Simulation summary

[RPBE//rev-vdW-DF2] the reaction CCHCHCHC* → CHCHCHC* + C* on Si/Ti-terminated C54-TiSi2(131) (axes a < b < c): activation energy from the adsorbed reactant = 1.89 eV
[optB88-vdW//rev-vdW-DF2] reaction Mo(NH2)Cp2* → MoCp2* + NH2* on Mo/N-terminated β-Mo2N(001) (remark: the same calculation in rev-vdW-DF2 missed its lab check): activation energy from the adsorbed reactant = 0.49 eV